Boltzmann equation in r²SCAN+U gives PtFeKO$_4$ (P$\bar{1}$) (remark: without scattering by spins) a κ$_L$,max/κ$_L$,min (r2SCAN+U, 300 K) of 4.3, a lattice thermal conductivity along the least conductive direction at 300 K (r2SCAN+U) of 2.37 W m⁻¹ K⁻¹ and a Tr(κ$_{ph}$)/3 at 300 K from the phonon Boltzmann equation at the r2SCAN+U level of 6.75 W m⁻¹ K⁻¹.